Relaxed structures from a DFT study of an adlayer of EtCp on Al-terminated NiAl(100)

They can include metastable forms and reference structures, such as a clean host or a free molecule. Learned potentials proposed many of the starting structures, and made any amorphous part.

A slab (Al72C49H63Ni54), relaxed in rev-vdW-DF2 with the first 72 atoms held:
238
Lattice="12.2214 0 0 0 12.2214 0 0 0 30" pbc="T T F"
Al 2.037 0 6
Al 6.111 0 6
Al 10.184 0 6
Al 0 2.037 6
Al 4.074 2.037 6
Al 8.148 2.037 6
Al 2.037 4.074 6
Al 6.111 4.074 6
Al 10.184 4.074 6
Al 0 6.111 6
Al 4.074 6.111 6
Al 8.148 6.111 6
Al 2.037 8.148 6
Al 6.111 8.148 6
Al 10.184 8.148 6
Al 0 10.184 6
Al 4.074 10.184 6
Al 8.148 10.184 6
Ni 0 0 7.44
Ni 4.074 0 7.44
Ni 8.148 0 7.44
Ni 2.037 2.037 7.44
Ni 6.111 2.037 7.44
Ni 10.184 2.037 7.44
Ni 0 4.074 7.44
Ni 4.074 4.074 7.44
Ni 8.148 4.074 7.44
Ni 2.037 6.111 7.44
Ni 6.111 6.111 7.44
Ni 10.184 6.111 7.44
Ni 0 8.148 7.44
Ni 4.074 8.148 7.44
Ni 8.148 8.148 7.44
Ni 2.037 10.184 7.44
Ni 6.111 10.184 7.44
Ni 10.184 10.184 7.44
Al 2.037 0 8.881
Al 6.111 0 8.881
Al 10.184 0 8.881
Al 0 2.037 8.881
Al 4.074 2.037 8.881
Al 8.148 2.037 8.881
Al 2.037 4.074 8.881
Al 6.111 4.074 8.881
Al 10.184 4.074 8.881
Al 0 6.111 8.881
Al 4.074 6.111 8.881
Al 8.148 6.111 8.881
Al 2.037 8.148 8.881
Al 6.111 8.148 8.881
Al 10.184 8.148 8.881
Al 0 10.184 8.881
Al 4.074 10.184 8.881
Al 8.148 10.184 8.881
Ni 0 0 10.321
Ni 4.074 0 10.321
Ni 8.148 0 10.321
Ni 2.037 2.037 10.321
Ni 6.111 2.037 10.321
Ni 10.184 2.037 10.321
Ni 0 4.074 10.321
Ni 4.074 4.074 10.321
Ni 8.148 4.074 10.321
Ni 2.037 6.111 10.321
Ni 6.111 6.111 10.321
Ni 10.184 6.111 10.321
Ni 0 8.148 10.321
Ni 4.074 8.148 10.321
Ni 8.148 8.148 10.321
Ni 2.037 10.184 10.321
Ni 6.111 10.184 10.321
Ni 10.184 10.184 10.321
Al 8.142 2.028 11.709
Al 6.072 4.071 11.732
Al 10.195 4.065 11.719
Al 0.036 6.108 11.738
Al 8.134 6.138 11.734
Al 6.115 8.149 11.718
Al 10.2 8.172 11.74
Al 6.106 12.207 11.715
Al 2.017 0.032 11.754
Al 0.022 2.028 11.767
Al 4.029 2.064 11.775
Al 2.042 4.071 11.793
Al 4.067 6.091 11.768
Al 2.048 8.131 11.76
Al 4.086 10.174 11.756
Al 8.167 10.184 11.753
Al 12.2 10.193 11.751
Al 10.199 12.204 11.751
Ni 6.076 2.026 13.057
Ni 10.183 2.012 13.141
Ni 8.105 4.112 13.101
Ni 10.181 6.111 13.052
Ni 2.01 10.215 13.097
Ni 4.028 0.031 13.157
Ni 0.023 4.068 13.232
Ni 6.095 6.054 13.189
Ni 4.088 8.088 13.201
Ni 0.02 8.168 13.181
Ni 8.193 8.193 13.184
Ni 6.191 10.205 13.24
Ni 8.171 12.178 13.205
Ni 4.028 4.097 13.315
Ni 2.122 6.064 13.335
Ni 10.165 10.206 13.316
Ni 12.215 12.197 13.27
Ni 2.031 2.077 13.373
Al 8.141 2.059 14.44
Al 6.152 8.145 14.406
Al 6.073 0.039 14.455
Al 10.123 4.082 14.481
Al 12.197 6.134 14.499
Al 4.098 10.186 14.532
Al 10.163 0.051 14.626
Al 12.126 2.055 14.618
Al 6.129 3.987 14.579
Al 8.148 6.112 14.609
Al 10.196 8.113 14.556
Al 2.066 8.154 14.582
Al 2.052 12.192 14.623
Al 4.093 2.037 14.749
Al 0.045 10.134 14.653
Al 1.969 4.089 14.797
Al 4.184 6.137 14.804
Al 8.156 10.214 14.778
C 3.208 10.25 16.339
C 7.501 2.211 16.426
C 6.223 3.037 16.396
C 9.946 4.789 16.401
H 6.002 6.131 16.355
C 10.061 7.219 16.383
C 2.134 9.092 16.375
C 5.766 0.645 16.466
C 9.042 6.044 16.455
H 7.961 8.808 16.549
C 7.146 0.848 16.594
H 0.489 1.204 16.622
C 5.054 1.988 16.601
H 3.323 4.117 16.624
C 11.395 6.619 16.602
C 2.394 11.536 16.637
H 11.05 11.531 16.635
H 7.849 0.032 16.716
C 10.666 0.336 16.712
C 11.641 1.462 16.671
C 11.304 5.243 16.651
H 5.045 8.618 16.746
C 0.812 9.807 16.739
H 12.153 4.592 16.834
C 5.001 6.342 16.787
H 8.399 2.583 16.918
C 2.262 4.309 16.869
H 2.331 6.572 16.917
H 0.063 7.171 16.904
C 8.181 9.861 16.858
H 5.294 11.967 16.873
H 9.62 3.947 17.021
H 2.932 0.121 17.144
H 9.832 7.968 17.142
H 6.249 3.782 17.199
H 2.399 8.413 17.202
H 3.899 10.115 17.189
C 4.938 7.716 17.347
H 0.08 9.227 17.313
H 10.41 9.666 17.317
C 1.207 11.064 17.281
C 2.03 5.655 17.413
H 6.075 10.253 17.625
C 11.231 2.338 17.714
H 7.53 6.949 17.75
C 9.405 9.809 17.701
C 9.79 0.616 17.806
H 7.595 5.194 17.818
C 8.23 6.094 17.761
H 1.849 2.338 17.915
C 1.805 3.423 17.948
C 7.131 10.174 17.861
H 11.736 3.245 18.003
H 4.837 4.428 18.015
C 4.829 5.505 17.99
C 4.52 2.009 18.053
H 3.808 1.177 18.191
H 9.021 12.171 18.178
H 3.932 2.908 18.259
C 10.109 1.848 18.388
H 0.786 0.501 18.607
C 0.672 11.631 18.558
C 1.451 5.581 18.652
C 4.709 7.678 18.701
H 11.83 11.395 18.692
H 8.553 3.169 18.997
C 1.336 4.178 18.992
C 9.076 6.186 19.038
C 9.1 9.953 19.025
H 6.151 0.935 19.072
C 5.585 1.876 19.149
H 6.306 2.708 19.121
H 9.839 5.395 19.083
C 4.665 6.286 19.09
H 9.593 7.153 19.103
H 1.385 7.667 19.056
C 7.675 10.227 19.114
H 4.785 9.763 19.224
H 12.104 6.813 19.425
C 9.38 2.602 19.466
C 0.986 6.734 19.492
H 2.544 11.235 19.637
C 4.477 8.803 19.667
C 1.471 11.01 19.723
H 11.02 9.408 19.768
H 1.35 9.917 19.752
H 10.06 3.368 19.872
H 0.916 3.785 19.92
H 8.433 6.091 19.928
H 3.391 8.892 19.852
H 7.126 10.402 20.04
H 5.101 1.897 20.139
H 4.5 5.914 20.102
H 8.221 0.916 20.242
C 10.037 9.707 20.173
C 8.81 1.768 20.611
H 9.667 8.823 20.727
H 1.106 11.422 20.675
H 10.651 11.738 20.678
H 6.253 8.415 20.877
C 1.378 6.648 20.971
C 5.178 8.601 21.016
H 2.47 6.602 21.09
H 8.148 2.384 21.237
C 10.214 10.855 21.167
H 9.611 1.376 21.251
H 0.952 5.751 21.445
H 1.009 7.523 21.527
H 4.759 7.741 21.559
H 9.251 11.159 21.602
H 5.059 9.487 21.658
H 10.878 10.557 21.993

A slab (Al72C56H72Ni54), relaxed in rev-vdW-DF2 with the first 72 atoms held:
254
Lattice="12.2214 0 0 0 12.2214 0 0 0 30" pbc="T T F"
Al 2.037 0 6
Al 6.111 0 6
Al 10.184 0 6
Al 0 2.037 6
Al 4.074 2.037 6
Al 8.148 2.037 6
Al 2.037 4.074 6
Al 6.111 4.074 6
Al 10.184 4.074 6
Al 0 6.111 6
Al 4.074 6.111 6
Al 8.148 6.111 6
Al 2.037 8.148 6
Al 6.111 8.148 6
Al 10.184 8.148 6
Al 0 10.184 6
Al 4.074 10.184 6
Al 8.148 10.184 6
Ni 0 0 7.44
Ni 4.074 0 7.44
Ni 8.148 0 7.44
Ni 2.037 2.037 7.44
Ni 6.111 2.037 7.44
Ni 10.184 2.037 7.44
Ni 0 4.074 7.44
Ni 4.074 4.074 7.44
Ni 8.148 4.074 7.44
Ni 2.037 6.111 7.44
Ni 6.111 6.111 7.44
Ni 10.184 6.111 7.44
Ni 0 8.148 7.44
Ni 4.074 8.148 7.44
Ni 8.148 8.148 7.44
Ni 2.037 10.184 7.44
Ni 6.111 10.184 7.44
Ni 10.184 10.184 7.44
Al 2.037 0 8.881
Al 6.111 0 8.881
Al 10.184 0 8.881
Al 0 2.037 8.881
Al 4.074 2.037 8.881
Al 8.148 2.037 8.881
Al 2.037 4.074 8.881
Al 6.111 4.074 8.881
Al 10.184 4.074 8.881
Al 0 6.111 8.881
Al 4.074 6.111 8.881
Al 8.148 6.111 8.881
Al 2.037 8.148 8.881
Al 6.111 8.148 8.881
Al 10.184 8.148 8.881
Al 0 10.184 8.881
Al 4.074 10.184 8.881
Al 8.148 10.184 8.881
Ni 0 0 10.321
Ni 4.074 0 10.321
Ni 8.148 0 10.321
Ni 2.037 2.037 10.321
Ni 6.111 2.037 10.321
Ni 10.184 2.037 10.321
Ni 0 4.074 10.321
Ni 4.074 4.074 10.321
Ni 8.148 4.074 10.321
Ni 2.037 6.111 10.321
Ni 6.111 6.111 10.321
Ni 10.184 6.111 10.321
Ni 0 8.148 10.321
Ni 4.074 8.148 10.321
Ni 8.148 8.148 10.321
Ni 2.037 10.184 10.321
Ni 6.111 10.184 10.321
Ni 10.184 10.184 10.321
Al 12.217 1.998 11.739
Al 6.111 4.038 11.739
Al 2.063 4.082 11.716
Al 10.172 4.077 11.726
Al 0.001 6.138 11.731
Al 4.084 6.133 11.728
Al 8.15 6.094 11.726
Al 6.096 8.158 11.72
Al 8.152 10.19 11.739
Al 4.072 1.989 11.78
Al 8.121 2.027 11.755
Al 2.022 8.177 11.778
Al 10.215 8.187 11.758
Al 0.04 10.189 11.803
Al 4.054 10.219 11.804
Al 2.065 12.201 11.797
Al 6.095 12.214 11.785
Al 10.184 12.195 11.773
Ni 0.035 4.052 13.046
Ni 10.133 2.053 13.133
Ni 4.111 4.051 13.137
Ni 2.012 6.109 13.137
Ni 10.198 6.14 13.124
Ni 8.19 8.116 13.146
Ni 8.124 0.031 13.201
Ni 2.011 2.132 13.214
Ni 6.15 6.007 13.176
Ni 4.001 8.235 13.231
Ni 0.009 12.18 13.247
Ni 6.079 2.025 13.272
Ni 8.107 4.012 13.264
Ni 0.018 8.207 13.337
Ni 6.055 10.211 13.286
Ni 10.284 10.19 13.342
Ni 2.083 10.109 13.446
Ni 4.203 12.173 13.437
Al 4.075 6.133 14.431
Al 6.118 8.067 14.369
Al 8.157 10.182 14.427
Al 2.075 0.045 14.523
Al 10.188 4.074 14.489
Al 8.213 6.074 14.534
Al 12.186 6.087 14.525
Al 10.196 0.098 14.613
Al 12.218 2.049 14.563
Al 3.975 2.087 14.617
Al 2.009 4.162 14.643
Al 8.08 2.01 14.701
Al 6.131 4.106 14.695
Al 2.025 7.963 14.734
Al 10.17 8.103 14.662
Al 6.2 0.021 14.838
Al 0.052 10.21 14.819
Al 4.153 10.123 14.877
H 4.523 4.912 16.098
H 5.306 1.951 16.306
C 11.109 4.086 16.26
C 0.021 5.153 16.297
H 11.805 11.801 16.337
H 4.317 8.373 16.411
C 9.687 0.468 16.534
C 4.505 2.725 16.477
C 11.838 2.757 16.488
C 8.409 6.614 16.537
H 7.318 6.808 16.548
C 8.629 1.585 16.6
C 5.186 4.078 16.563
H 6.897 8.832 16.637
H 8.854 8.828 16.588
H 6.29 10.962 16.649
H 9.11 11.728 16.557
H 9.219 2.518 16.728
C 1.291 4.369 16.712
C 9.267 7.819 16.733
H 2.41 8.838 16.701
C 2.006 7.808 16.795
C 12.144 10.856 16.812
C 4.677 9.316 16.87
H 11.241 1.988 16.966
C 6.192 12.015 17.034
H 10.429 4.244 17.115
H 12.045 5.916 17.066
H 12.166 8.613 17.089
C 0.809 3.124 17.186
H 2.063 4.897 17.275
C 6.071 9.066 17.307
H 2.006 11.592 17.324
H 3.99 12.038 17.3
C 0.745 8.019 17.498
H 10.106 10.14 17.477
H 8.479 4.677 17.626
C 8.836 5.698 17.559
H 3.79 6.604 17.551
C 2.789 6.979 17.741
C 1.063 11.175 17.685
C 3.982 2.476 17.792
C 11.124 10.388 17.76
C 4.973 12.119 17.762
C 10.302 0.625 17.91
C 10.03 7.567 17.896
C 8.081 1.349 18.04
C 5.126 4.442 17.981
H 5.681 6.507 17.95
H 8.028 11.395 18.048
H 3.421 1.598 18.069
H 6.281 2.42 18.052
H 7.704 3.408 18.082
C 7.284 12.206 18.106
H 11.328 0.415 18.189
C 3.994 9.549 18.16
H 1.261 1.326 18.255
H 2.933 9.749 18.278
C 1.176 2.409 18.445
C 9.792 6.279 18.392
H 10.667 8.289 18.384
C 7.254 2.519 18.529
H 6.898 5.407 18.47
C 5.819 5.605 18.58
C 4.349 3.494 18.66
C 0.794 7.446 18.728
C 6.171 9.075 18.693
C 9.393 1.127 18.76
H 2.112 2.78 18.856
C 2.044 6.75 18.876
C 11.626 10.397 19.032
C 0.748 10.923 19.001
H 11.306 2.648 19.113
C 5.205 0.052 19.154
H 7.784 7.771 19.169
C 4.868 9.38 19.201
H 11.441 5.287 19.297
H 8.2 9.462 19.277
C 6.543 12.166 19.409
C 0.096 2.631 19.528
H 0.036 7.506 19.502
C 7.391 8.742 19.511
C 10.463 5.7 19.6
H 4.116 3.507 19.724
H 9.438 3.792 19.663
H 9.568 1.313 19.82
H 4.42 0.135 19.906
H 3.231 5.307 19.896
H 11.085 10.114 19.939
H 2.567 11.591 19.874
C 7.05 2.783 20.024
H 1.505 5.05 20.002
C 2.286 5.832 20.032
C 5.548 5.932 20.05
H 0.27 3.578 20.056
H 6.821 3.841 20.185
H 4.862 6.782 20.155
C 1.592 11.204 20.207
H 0.144 1.82 20.27
C 9.652 4.641 20.324
H 10.692 6.524 20.297
H 4.62 9.492 20.257
H 6.21 2.21 20.433
H 6.491 6.193 20.546
H 7.94 2.57 20.628
H 5.131 5.085 20.608
H 2.255 9.162 20.55
H 8.693 5.05 20.677
H 7.819 11.137 20.735
C 7.2 12.05 20.742
H 1.125 12.015 20.798
H 7.941 0.629 20.872
C 7.2 8.684 21.031
C 1.801 9.988 21.113
H 10.197 4.251 21.198
H 6.438 7.955 21.324
C 2.245 6.479 21.42
H 3.05 7.218 21.544
H 8.145 8.392 21.516
H 0.843 9.624 21.514
H 6.891 9.642 21.457
H 1.291 6.998 21.597
H 5.475 11.271 21.844
C 6.245 12.053 21.933
H 5.723 0.796 22.023
H 2.45 10.234 21.968
H 2.362 5.716 22.206
H 6.791 11.882 22.872

A slab (Al72C56H72Ni54), relaxed in rev-vdW-DF2 with the first 72 atoms held:
254
Lattice="12.2214 0 0 0 12.2214 0 0 0 30" pbc="T T F"
Al 2.037 0 6
Al 6.111 0 6
Al 10.184 0 6
Al 0 2.037 6
Al 4.074 2.037 6
Al 8.148 2.037 6
Al 2.037 4.074 6
Al 6.111 4.074 6
Al 10.184 4.074 6
Al 0 6.111 6
Al 4.074 6.111 6
Al 8.148 6.111 6
Al 2.037 8.148 6
Al 6.111 8.148 6
Al 10.184 8.148 6
Al 0 10.184 6
Al 4.074 10.184 6
Al 8.148 10.184 6
Ni 0 0 7.44
Ni 4.074 0 7.44
Ni 8.148 0 7.44
Ni 2.037 2.037 7.44
Ni 6.111 2.037 7.44
Ni 10.184 2.037 7.44
Ni 0 4.074 7.44
Ni 4.074 4.074 7.44
Ni 8.148 4.074 7.44
Ni 2.037 6.111 7.44
Ni 6.111 6.111 7.44
Ni 10.184 6.111 7.44
Ni 0 8.148 7.44
Ni 4.074 8.148 7.44
Ni 8.148 8.148 7.44
Ni 2.037 10.184 7.44
Ni 6.111 10.184 7.44
Ni 10.184 10.184 7.44
Al 2.037 0 8.881
Al 6.111 0 8.881
Al 10.184 0 8.881
Al 0 2.037 8.881
Al 4.074 2.037 8.881
Al 8.148 2.037 8.881
Al 2.037 4.074 8.881
Al 6.111 4.074 8.881
Al 10.184 4.074 8.881
Al 0 6.111 8.881
Al 4.074 6.111 8.881
Al 8.148 6.111 8.881
Al 2.037 8.148 8.881
Al 6.111 8.148 8.881
Al 10.184 8.148 8.881
Al 0 10.184 8.881
Al 4.074 10.184 8.881
Al 8.148 10.184 8.881
Ni 0 0 10.321
Ni 4.074 0 10.321
Ni 8.148 0 10.321
Ni 2.037 2.037 10.321
Ni 6.111 2.037 10.321
Ni 10.184 2.037 10.321
Ni 0 4.074 10.321
Ni 4.074 4.074 10.321
Ni 8.148 4.074 10.321
Ni 2.037 6.111 10.321
Ni 6.111 6.111 10.321
Ni 10.184 6.111 10.321
Ni 0 8.148 10.321
Ni 4.074 8.148 10.321
Ni 8.148 8.148 10.321
Ni 2.037 10.184 10.321
Ni 6.111 10.184 10.321
Ni 10.184 10.184 10.321
Al 8.134 2.019 11.721
Al 6.1 4.045 11.698
Al 2.074 4.066 11.727
Al 10.207 4.068 11.706
Al 4.074 6.13 11.738
Al 8.155 6.14 11.704
Al 12.218 6.134 11.742
Al 6.076 8.17 11.728
Al 6.106 0.004 11.773
Al 0.037 1.978 11.75
Al 4.079 2.011 11.775
Al 1.995 8.163 11.774
Al 10.194 8.194 11.785
Al 4.043 10.223 11.813
Al 8.16 10.189 11.776
Al 12.21 10.181 11.827
Al 2.037 12.207 11.804
Al 10.197 12.179 11.784
Ni 0.063 4.038 13.043
Ni 10.186 2.017 13.126
Ni 8.177 4.1 13.121
Ni 6.155 6.068 13.11
Ni 10.174 6.124 13.127
Ni 4.088 4.037 13.235
Ni 2.022 6.096 13.151
Ni 8.127 8.172 13.206
Ni 6.111 10.24 13.224
Ni 8.184 12.202 13.228
Ni 6.063 2.005 13.277
Ni 2.142 2.116 13.294
Ni 3.91 8.212 13.262
Ni 4.166 0.09 13.409
Ni 12.198 8.161 13.361
Ni 1.985 10.094 13.384
Ni 12.12 12.116 13.369
Ni 10.194 10.211 13.479
Al 6.168 4.086 14.399
Al 6.012 8.11 14.406
Al 2.034 0.043 14.498
Al 0.018 2.038 14.505
Al 8.163 2.104 14.458
Al 10.197 4.064 14.468
Al 4.119 6.112 14.472
Al 8.162 6.079 14.518
Al 2.033 4.148 14.628
Al 12.17 6.049 14.56
Al 6.251 0.017 14.707
Al 10.131 8.041 14.653
Al 4.1 10.221 14.69
Al 8.106 10.159 14.681
Al 10.081 0.177 14.824
Al 1.998 7.903 14.807
Al 4.124 2.15 14.869
Al 0.035 10.116 14.872
C 11.043 4.081 16.28
C 12.196 5.104 16.345
H 6.718 9.307 16.411
H 2.794 9.981 16.423
H 11.912 11.607 16.431
H 5.773 2.008 16.516
C 11.703 2.766 16.473
H 5.835 4.774 16.453
C 8.097 6.44 16.547
H 7.036 6.759 16.505
H 8.829 8.549 16.532
H 5.462 11.305 16.543
C 1.247 4.265 16.578
C 9.102 7.512 16.713
C 7.319 10.197 16.705
C 6.545 11.489 16.702
H 11.146 1.904 16.812
C 3.831 10.223 16.751
C 9.531 0.605 16.908
H 7.589 1.844 16.852
C 4.947 2.659 16.869
C 0.808 2.933 16.853
C 2.035 7.538 16.855
H 9.884 9.999 16.923
C 12.044 10.601 16.887
H 9.007 11.855 16.866
H 10.268 4.225 17.039
H 2.61 8.473 16.987
H 12.057 5.851 17.138
H 3.203 0.091 17.244
C 5.432 4.035 17.163
H 2.056 4.682 17.185
H 1.15 0.881 17.254
C 8.542 1.645 17.343
H 2.61 1.911 17.262
H 0.031 8.442 17.284
H 4.745 8.225 17.364
C 1.555 1.863 17.547
C 8.439 5.448 17.535
H 3.759 6.177 17.457
C 10.798 10.114 17.487
H 7.926 4.493 17.617
C 0.832 7.815 17.643
C 3.664 11.402 17.61
C 2.796 6.606 17.729
C 4.442 9.229 17.657
C 9.93 7.128 17.775
C 7.82 10.069 18.05
C 0.724 10.706 18.044
H 1.739 11.071 18.024
C 6.737 12.04 18.008
H 11.391 0.041 18.149
C 10.466 0.588 18.057
C 4.525 2.201 18.204
H 10.753 7.705 18.164
C 9.538 5.87 18.278
H 6.253 0.721 18.369
H 4.195 1.201 18.432
H 8.316 9.181 18.441
C 5.296 4.337 18.502
C 8.831 2.079 18.632
H 6.519 6.083 18.719
C 10.966 9.928 18.834
C 7.495 11.174 18.823
C 2.132 6.441 18.926
C 0.905 7.193 18.854
C 4.58 9.755 18.912
C 4.083 11.117 18.878
C 10.052 1.448 19.028
C 1.433 2.017 19.071
C 4.711 3.177 19.135
H 4.827 6.319 19.099
H 11.358 5.252 19.168
C 5.659 5.607 19.215
C 0.081 10.318 19.191
H 0.378 2.044 19.372
H 1.92 2.942 19.405
H 7.869 3.87 19.376
H 10.032 4.137 19.447
C 10.28 5.202 19.395
H 6.94 2.417 19.542
H 10.211 9.574 19.537
H 1.916 1.166 19.576
C 7.967 2.805 19.624
H 0.173 7.269 19.657
H 4.055 11.791 19.735
H 3.098 4.769 19.833
H 5.352 8.01 19.811
H 10.553 1.598 19.983
C 2.559 5.674 20.147
C 5.113 9.036 20.11
H 4.502 3.077 20.201
C 7.847 11.355 20.274
H 8.765 11.964 20.332
H 6.067 9.478 20.438
H 1.7 10.63 20.534
H 0.678 4.652 20.602
C 0.647 10.312 20.576
H 6.426 0.738 20.739
C 5.958 5.464 20.71
C 10.013 5.891 20.74
H 3.289 6.275 20.717
H 10.304 6.954 20.701
H 8.121 10.371 20.693
H 6.836 4.836 20.895
H 8.945 5.854 20.999
H 3.175 8.562 20.987
H 0.655 9.277 20.968
C 8.441 2.686 21.078
C 1.432 5.278 21.102
C 6.755 11.991 21.142
H 12.121 0.039 21.218
H 6.161 6.451 21.153
H 5.869 11.35 21.218
H 9.379 3.23 21.254
H 5.113 5.027 21.26
C 4.131 9.015 21.288
H 8.61 1.642 21.369
H 0.918 6.16 21.515
C 12.088 11.21 21.547
H 10.582 5.417 21.554
H 11.029 10.913 21.603
H 3.915 10.032 21.652
H 7.686 3.099 21.763
H 1.834 4.705 21.952
H 4.54 8.44 22.134
H 7.127 12.165 22.162
H 0.286 11.156 22.563

A slab (Al72C56H72Ni54), relaxed in rev-vdW-DF2 with the first 72 atoms held:
254
Lattice="12.2214 0 0 0 12.2214 0 0 0 30" pbc="T T F"
Al 2.037 0 6
Al 6.111 0 6
Al 10.184 0 6
Al 0 2.037 6
Al 4.074 2.037 6
Al 8.148 2.037 6
Al 2.037 4.074 6
Al 6.111 4.074 6
Al 10.184 4.074 6
Al 0 6.111 6
Al 4.074 6.111 6
Al 8.148 6.111 6
Al 2.037 8.148 6
Al 6.111 8.148 6
Al 10.184 8.148 6
Al 0 10.184 6
Al 4.074 10.184 6
Al 8.148 10.184 6
Ni 0 0 7.44
Ni 4.074 0 7.44
Ni 8.148 0 7.44
Ni 2.037 2.037 7.44
Ni 6.111 2.037 7.44
Ni 10.184 2.037 7.44
Ni 0 4.074 7.44
Ni 4.074 4.074 7.44
Ni 8.148 4.074 7.44
Ni 2.037 6.111 7.44
Ni 6.111 6.111 7.44
Ni 10.184 6.111 7.44
Ni 0 8.148 7.44
Ni 4.074 8.148 7.44
Ni 8.148 8.148 7.44
Ni 2.037 10.184 7.44
Ni 6.111 10.184 7.44
Ni 10.184 10.184 7.44
Al 2.037 0 8.881
Al 6.111 0 8.881
Al 10.184 0 8.881
Al 0 2.037 8.881
Al 4.074 2.037 8.881
Al 8.148 2.037 8.881
Al 2.037 4.074 8.881
Al 6.111 4.074 8.881
Al 10.184 4.074 8.881
Al 0 6.111 8.881
Al 4.074 6.111 8.881
Al 8.148 6.111 8.881
Al 2.037 8.148 8.881
Al 6.111 8.148 8.881
Al 10.184 8.148 8.881
Al 0 10.184 8.881
Al 4.074 10.184 8.881
Al 8.148 10.184 8.881
Ni 0 0 10.321
Ni 4.074 0 10.321
Ni 8.148 0 10.321
Ni 2.037 2.037 10.321
Ni 6.111 2.037 10.321
Ni 10.184 2.037 10.321
Ni 0 4.074 10.321
Ni 4.074 4.074 10.321
Ni 8.148 4.074 10.321
Ni 2.037 6.111 10.321
Ni 6.111 6.111 10.321
Ni 10.184 6.111 10.321
Ni 0 8.148 10.321
Ni 4.074 8.148 10.321
Ni 8.148 8.148 10.321
Ni 2.037 10.184 10.321
Ni 6.111 10.184 10.321
Ni 10.184 10.184 10.321
Al 2.046 4.083 11.72
Al 6.114 4.055 11.731
Al 10.177 4.077 11.719
Al 8.151 6.086 11.733
Al 12.218 6.143 11.734
Al 6.091 8.162 11.737
Al 10.178 0.002 11.76
Al 0 2.019 11.753
Al 4.074 1.988 11.782
Al 8.116 2.037 11.764
Al 4.087 6.122 11.754
Al 2.036 8.172 11.768
Al 10.199 8.182 11.753
Al 0.031 10.204 11.801
Al 4.062 10.205 11.816
Al 8.159 10.172 11.755
Al 2.06 12.188 11.782
Al 6.097 12.206 11.774
Ni 10.148 2.057 13.136
Ni 12.218 4.067 13.06
Ni 8.128 0.029 13.218
Ni 2.026 2.026 13.178
Ni 4.07 4.037 13.165
Ni 8.206 4.062 13.248
Ni 6.187 6.113 13.21
Ni 10.168 6.1 13.193
Ni 2.02 6.167 13.195
Ni 8.136 8.021 13.196
Ni 12.193 0.05 13.269
Ni 6.045 1.947 13.29
Ni 0.051 8.207 13.298
Ni 3.998 8.173 13.275
Ni 6.086 10.222 13.258
Ni 10.285 10.311 13.306
Ni 2.076 10.083 13.394
Ni 4.223 12.2 13.48
Al 6.104 4.078 14.426
Al 6.114 8.152 14.447
Al 8.201 10.129 14.447
Al 2.078 -0.001 14.499
Al 2.022 4.103 14.47
Al 4.099 6.09 14.513
Al 12.177 6.081 14.511
Al 10.183 8.18 14.468
Al 10.277 4.01 14.56
Al 10.1 0.17 14.677
Al 4.005 2.106 14.728
Al 7.998 2.061 14.657
Al 8.238 6.034 14.71
Al 0.046 2.022 14.761
Al 1.969 8.024 14.845
Al 4.122 10.139 14.786
Al 0.026 10.257 14.763
Al 6.274 12.125 14.872
H 11.397 11.723 16.303
H 8.943 2.952 16.36
C 1.352 3.931 16.365
C 11.13 3.873 16.434
H 3.541 8.707 16.399
C 9.752 0.987 16.483
H 5.971 10.645 16.535
C 8.566 1.921 16.579
H 5.324 1.999 16.602
C 0.171 2.96 16.568
C 0.815 5.248 16.614
C 11.648 5.245 16.592
H 8.356 8.489 16.646
C 4.341 2.513 16.724
H 6.991 6.175 16.691
H 11.533 8.083 16.684
C 11.976 10.875 16.717
C 8.097 6.25 16.775
C 4.304 9.42 16.762
H 2.251 3.711 16.95
H 5.245 4.612 16.894
H 1.48 6.069 16.866
H 11 6.067 16.881
H 5.85 7.735 16.867
C 1.566 8.186 16.934
H 1.672 9.291 16.941
C 6.537 11.478 17.006
H 1.536 12.206 17.095
H 10.38 3.637 17.201
C 8.56 7.58 17.204
C 4.611 3.836 17.335
C 0.173 7.89 17.318
H 8.742 11.372 17.253
C 5.368 8.582 17.363
H 10.247 9.654 17.485
C 0.839 11.475 17.507
H 3.122 0.843 17.646
H 7.872 9.865 17.591
C 11.17 10.175 17.718
C 7.81 10.958 17.676
C 10.124 0.741 17.79
C 3.559 1.829 17.768
H 2.966 10.865 17.842
H 8.423 4.303 17.888
C 8.564 5.372 17.858
C 3.798 10.178 17.898
H 4.796 0.212 17.991
C 8.257 2.031 18.034
C 0.301 2.449 18.006
H 10.913 0.087 18.128
H 1.195 1.824 18.089
C 2.33 7.664 18.116
C 5.78 12.005 18.081
H 11.677 1.807 18.246
H 6.772 3.575 18.225
H 3.408 7.685 18.221
C 9.21 7.475 18.407
H 6.216 1.969 18.525
C 4.14 3.869 18.626
C 0.13 7.352 18.564
C 9.265 1.398 18.713
C 7.081 2.638 18.701
C 5.453 8.819 18.721
C 9.193 6.097 18.839
C 0.71 11.129 18.832
C 3.464 2.618 18.879
C 11.757 10.3 18.947
H 1.235 4.198 18.975
H 9.675 8.291 18.956
C 4.483 9.833 19.034
C 0.358 3.54 19.081
H 11.684 4.175 19.056
H 11.458 7.072 19.102
C 1.456 7.261 19.093
C 7.668 11.306 19.126
C 6.463 11.924 19.318
H 3.865 5.855 19.357
H 6.454 7.062 19.408
C 4.394 4.936 19.65
H 5.468 5.196 19.62
H 2.33 0.043 19.655
C 6.293 8.102 19.735
H 9.377 1.368 19.797
H 2.927 2.372 19.794
H 7.303 8.541 19.758
H 11.426 9.828 19.872
H 9.646 11.295 19.888
H 4.302 10.238 20.028
C 1.542 11.574 19.997
H 0.408 3.079 20.083
H 9.705 4.485 20.136
H 8.78 9.808 20.114
C 7.23 2.834 20.206
C 9.702 5.585 20.155
C 8.655 10.906 20.169
H 6.056 0.051 20.267
H 10.753 5.875 20.319
H 8.082 3.481 20.449
H 2.064 10.701 20.429
C 1.719 6.888 20.52
H 6.327 3.287 20.627
H 0.154 0.89 20.684
H 7.388 1.876 20.72
H 1.404 5.845 20.702
H 2.796 6.936 20.732
C 0.704 0.028 21.091
C 4.007 4.538 21.075
C 5.71 8.134 21.149
H 2.929 4.344 21.16
H 4.682 7.741 21.17
H 7.829 5.765 21.265
C 8.877 6.089 21.347
H 4.527 3.623 21.396
H 8.883 7.189 21.395
H 12.112 7.758 21.36
H 1.294 8.847 21.388
C 0.981 7.799 21.511
H 5.676 9.16 21.546
H 12.187 11.551 21.513
C 8.31 11.3 21.602
H 8.265 0.171 21.722
H 4.261 5.334 21.79
H 6.319 7.533 21.839
H 1.34 0.383 21.916
H 7.338 10.887 21.913
H 9.283 5.708 22.296
H 9.072 10.921 22.297
H 1.187 7.498 22.549
